Calculated properties

Within r²SCAN, the (0001) Sc3O surface (P6_3/mcm) (O termination above 3 Sc) is found to have a work function Φ of 3.68 eV. A neutral Li vacancy in LiSmCu2P2 (P-3m1) (Li-rich) was studied in r²SCAN, where its ΔEf equals 1.01 eV. A neutral missing Ba atom in Ba8V7O22 (C2/m) (site 4i at 0.18 0 0.54, Ba-rich) was studied in r2SCAN+U, where its change in total magnetic moment equals -2 Bohr magnetons. Within r²SCAN, the (001) surface of SrAu4Al8Si (P4mm) (ending in Au over 2 Al, Au, 2 Al, Au and 2 Al) is found to have a work function Φ of 4.26 eV.